Computed values

AlSb (space group F-43m), +1.6% biaxial strain in the (110) plane / HSE06 / calculated smallest direct gap: 1.875 eV [lab value: unstrained AlSb (zincblende, F-43m): smallest direct gap 2.3 eV (295 K, critical point E0, electroreflectance)]
orthorhombic Co$_{4}$Pt (space group Immm) / vdW-DF-cx / calculated band gap: 0.00 eV
rhombohedral CsNO$_{3}$ (space group R32) / PBEsol / elastic constant C11: 22.26 GPa / elastic constant C12: 11.42 GPa / elastic constant C13: 11.82 GPa / elastic constant C33: 14.81 GPa / elastic constant C44: 2.47 GPa
tetragonal ordered Ga$_{0.5}$Al$_{0.5}$N (space group P4/nmm), under biaxial strain of +0.8% in the (001) plane / HSE06 / calculated smallest direct gap: 3.469 eV
monoclinic WAs$_{2}$ (space group C2/m) / LDA / density of states within about 0.2 eV of the Fermi level: 0.397 states/eV per atom
orthorhombic PbSbNO$_{2}$ (space group Ima2) / HSE06 / calculated band gap: 0.71 eV
rhombohedral CdMg$_{3}$S$_{3}$Se (space group R3m) / PBEsol / elastic Debye temperature: 271.8 K
CaGeF6 (space group R-3m) / HSE06 / calculated smallest direct gap: 8.179 eV